{"compound": "gas-phase abstraction Pt(acac)2 + Cl → Pt(CH3C(O)CHC(CH2)O)(acac) + HCl", "system": "acac: acetylacetonate", "method": "ωB97X-D3(BJ)", "reaction entropy at 298 K and 1 bar [J/(mol K)]": 30.0, "zero-point contribution to the reaction enthalpy [kJ/mol]": -17.2}
{"compound": "the gas-phase ligand exchange Hf(N(CH3)2)4 + SiH(CH3)3 → HfH(N(CH3)2)3 + Si(CH3)3(N(CH3)2)", "method": "ωB97X-D3(BJ)", "reaction entropy at 298 K and 1 bar [J/(mol K)]": 1.6, "zero-point contribution to the reaction enthalpy [kJ/mol]": 0.4}
{"compound": "gas-phase insertion MoHCp(CO)3 + SiCl2 → Mo(SiHCl2)Cp(CO)3", "method": "ωB97X-D3(BJ)", "reaction entropy at 298 K and 1 bar [J/(mol K)]": -186.7, "zero-point contribution to the reaction enthalpy [kJ/mol]": 11.0}
{"compound": "protolytic elimination of HCl from InClI2 + HI to form InI3 in the gas phase", "method": "ωB97X-D3(BJ)", "reaction entropy at 298 K and 1 bar [J/(mol K)]": -14.1, "zero-point contribution to the reaction enthalpy [kJ/mol]": 2.3}